Computed values

| formula | case | method | remark | initial-state O 1s core-level shift (CLS) from the mean O binding energy in the defect-free film [eV] | O 1s binding energy shift in the initial-state approximation, relative to the same atom without the defect [eV] |
|---|---|---|---|---|---|
| amorphous In-Ga-O with In:Ga = 3:1 | O atom (bonded to 3 In and 1 Ga; 3.26 Å from the defect) at an O vacancy (charge 0; the missing O was bonded to 4 In; nearest metals In at 1.8 Å, In at 2.0 Å, In at 2.4 Å, In at 2.6 Å and In at 3.3 Å) | DFT (r2SCAN) | not checked against measurements; a learned potential made the glass; it may ionize in a larger cell; with the core hole its sign may differ | 0.94 | 0.09 |
| amorphous In-Ga-O with In:Ga = 1:1 | O atom (bonded to 2 In and 2 Ga; 3.45 Å from the defect) at interstitial H (charge -1; as H on metal; nearest metals In at 1.8 Å, Ga at 2.9 Å, Ga at 3.0 Å, Ga at 3.2 Å and Ga at 3.3 Å) | DFT (r2SCAN) | not checked against measurements; a learned potential made the glass; usually not the lowest form at this charge; without the cell's charged background, about 0.2 eV higher per unit of positive charge; with the core hole its sign may differ | 0.17 | 0.02 |
| amorphous In-Ga-Zn oxide (In:Ga:Zn = 1:4:1) | O atom (bonded to 3 Ga and 1 Zn; to 3 Ga without the defect; 3.95 Å from the defect) at an O vacancy holding two H (charge +2; as one H on metal and a hydroxyl; the missing O was bonded to 1 In, 1 Ga and 1 Zn; nearest metals Ga at 2.0 Å, In at 2.2 Å, Zn at 2.2 Å, Ga at 3.2 Å and Ga at 3.8 Å) | DFT (r2SCAN) | not checked against measurements; a learned potential made the glass; without the cell's charged background, about 0.2 eV higher per unit of positive charge; with the core hole its sign may differ | 0.04 | 0.21 |
| amorphous phase of In-Ga-Zn-O with 4:1:1 cation stoichiometry | O atom (neighbours In at 2.03 Å (which has 5 O), In at 2.11 Å (5 O), In at 2.19 Å (4 O); 2.59 Å from the defect) at an O vacancy (charge +2; the missing O was bonded to 3 In; nearest metals In at 2.3 Å, In at 2.5 Å, In at 2.8 Å, In at 3.0 Å and In at 3.1 Å) | DFT (r2SCAN) | not checked against measurements; a learned potential made the glass; without the cell's charged background, about 0.2 eV higher per unit of positive charge; with the core hole its sign may differ | -0.22 | 0.59 |
| amorphous In-Zn-O with In:Zn = 2:1 | O atom (bonded to 4 In; 3.55 Å from the defect) at interstitial H (charge -1; as a hydroxyl; nearest metals Zn at 2.4 Å, In at 2.6 Å, In at 2.7 Å, Zn at 2.8 Å and In at 2.9 Å) | DFT (r2SCAN) | not checked against measurements; a learned potential made the glass; it may ionize in a larger cell; metals trap two of the electrons, and in HSE06 such forms are almost never as stable as charge +1; includes a lasting rearrangement of the glass; without the cell's charged background, about 0.2 eV higher per unit of positive charge; with the core hole its sign may differ | 0.19 | 0.58 |
| amorphous In-Ga-O with In:Ga = 1:5 | O atom (bonded to 1 In and 2 Ga; 2.80 Å from the defect) at an O vacancy holding one H (charge +1; as H on metal; the missing O was bonded to 1 In and 2 Ga; nearest metals Ga at 1.7 Å, In at 2.2 Å, Ga at 2.8 Å, Ga at 3.0 Å and Ga at 3.3 Å) | DFT (r2SCAN) | not checked against measurements; a learned potential made the glass; includes a lasting rearrangement of the glass; without the cell's charged background, about 0.2 eV higher per unit of positive charge; with the core hole its sign may differ | -0.34 | 0.22 |
| amorphous Ga2O3 | O atom (bonded to 3 Ga; 3.90 Å from the defect) at an O vacancy holding one H (charge -1; as H on metal; the missing O was bonded to 3 Ga; nearest metals Ga at 1.6 Å, Ga at 1.9 Å, Ga at 2.1 Å, Ga at 3.2 Å and Ga at 3.4 Å) | DFT (r2SCAN) | not checked against measurements; a learned potential made the glass; metals trap two of the electrons; without the cell's charged background, about 0.2 eV higher per unit of positive charge; with the core hole its sign may differ | 0.59 | 0.19 |
| amorphous In-Ga-Zn oxide (In:Ga:Zn = 3:2:1) | O atom (bonded to 2 In and 2 Ga; 3.41 Å from the defect) at an O vacancy holding one H (charge -1; as H on metal; the missing O was bonded to 1 In, 1 Ga and 1 Zn; nearest metals In at 1.9 Å, Ga at 2.0 Å, Zn at 2.4 Å, In at 2.5 Å and Ga at 3.0 Å) | DFT (r2SCAN) | not checked against measurements; a learned potential made the glass; it may ionize in a larger cell; metals trap two of the electrons, and in HSE06 such forms are almost never as stable as charge +1; includes a lasting rearrangement of the glass; without the cell's charged background, about 0.2 eV higher per unit of positive charge; with the core hole its sign may differ | 0.58 | 0.26 |
| amorphous phase of In-Ga-Zn-O with 2:3:1 cation stoichiometry | O atom (of a hydroxyl; neighbours Ga at 1.89 Å (which has 4 O), In at 2.14 Å (4 O); H at 0.990 Å; 0.99 Å from the defect) at an O vacancy holding two H (charge +2; as one H on metal and a hydroxyl; the missing O was bonded to 1 In and 2 Ga; nearest metals Ga at 1.8 Å, In at 2.2 Å, Ga at 2.5 Å, Ga at 3.4 Å and Ga at 3.8 Å) | DFT (r2SCAN) | not checked against measurements; a learned potential made the glass; without the cell's charged background, about 0.2 eV higher per unit of positive charge; with the core hole its sign may differ | 0.83 | 1.44 |
| amorphous phase of In-Ga-Zn-O with 3:1:2 cation stoichiometry | O atom (bonded to 1 In, 1 Ga and 2 Zn; 3.05 Å from the defect) at interstitial H (charge -1; as H on metal; nearest metals Ga at 1.7 Å, In at 1.9 Å, In at 2.3 Å, Zn at 3.2 Å and Ga at 3.5 Å) | DFT (r2SCAN) | not checked against measurements; a learned potential made the glass; usually not the lowest form at this charge; without the cell's charged background, about 0.2 eV higher per unit of positive charge; with the core hole its sign may differ | 0.47 | 0.08 |
| amorphous In-Ga-Zn oxide (In:Ga:Zn = 1:3:6) | O atom (bonded to 1 Ga and 2 Zn; 2.38 Å from the defect) at an O vacancy (charge +2; the missing O was bonded to 2 Ga and 1 Zn; nearest metals Ga at 1.8 Å, Zn at 1.9 Å, Ga at 2.7 Å, In at 3.1 Å and Zn at 3.1 Å) | DFT (r2SCAN) | not checked against measurements; a learned potential made the glass; without the cell's charged background, about 0.2 eV higher per unit of positive charge; with the core hole its sign may differ | -0.04 | -0.08 |
| amorphous Ga-Zn-O with Ga:Zn = 2:1 | O atom (bonded to 3 Ga and 1 Zn; to 2 Ga and 1 Zn without the defect; 3.43 Å from the defect) at interstitial H (charge -1; as a hydroxyl; nearest metals Ga at 2.4 Å, Ga at 2.4 Å, Ga at 2.6 Å, Ga at 2.9 Å and Ga at 3.0 Å) | DFT (r2SCAN) | not checked against measurements; a learned potential made the glass; metals trap two of the electrons; includes a lasting rearrangement of the glass; without the cell's charged background, about 0.2 eV higher per unit of positive charge; with the core hole its sign may differ | -0.07 | -0.16 |